compound, case, method, remark, "segregation energy at the most stable site, relative to the most stable site in bulk Cu (negative = bound) [eV]"
N in fcc Cu (at the Σ3 (112)[11̄0] STGB), 1.6 solute atoms per nm², RPBE, the same calculation in r2SCAN missed its lab check, -0.30